| formula | space group | theory | result |
|---|---|---|---|
| NaAg2ICl8 | P2/m | r2SCAN+rVV10 | energy above the convex hull 37 meV atom⁻¹; cohesive energy Ec 2.35 eV atom⁻¹; calculated density 3.33 g/cm3; DFT+SOC formation energy -0.728 eV atom⁻¹ |
| Cs4USe5 | I4 | r2SCAN shifted to the HSE06 gap + spin-orbit coupling | long-wavelength index of refraction 2.17; high-frequency dielectric constant 4.69; RI at 589 nm 2.44; static electronic birefringence 0.141; optical anisotropy Δn (589 nm) 0.010; energy at which direct absorption first reaches 1 per micrometre 1.70 eV |